- HfO$_{2}$(001) (monoclinic, clean surface), surface Hf atom (bonded to 4 O, and to 2 Cl of the adsorbate; 0.5 Å below the adsorbate-free surface's top heavy atom) beside intact adsorbed Cl2, 0.95 nm⁻² coverage: HSE06 ΔSCF on r²SCAN+rVV10 geometries (remark: its lab check passed, but had no case like this; the surface is metastable, as it has a lower form; partly dissociated, with a bond stretched by over 18%; its calibration, in a metal, may not carry over; at best metastable, as a reacted form is lower; a bond of the surface opens; less sure for a transition metal in a compound) Hf 4f7/2 core ionization energy (relative to the vacuum level of the surface with no adsorbate, calibrated using one experimental peak) 22.29 eV